HfO2 (Pca21), Si on Hf's site next to interstitial O, charge -1, spin 1/2, about C1 symmetry; r2SCAN on HSE06 geometries (remark: this charge is never the stable one; the electron may be partly the host's own); sum of Hf atomic spin populations: -0.02 electrons; sum of O atomic spin populations: 1.02 electrons; sum of Si atomic spin populations: 0.00 electrons